We ran r2SCAN, initial state alone on monoclinic Sr4In2O7 (space group P21/c) (element: O) and found that its site-averaged O 1s BE (initial-state approximation) is 526.29 eV and its initial-state ΔEB of O 1s (max − min over sites) is 1.28 eV.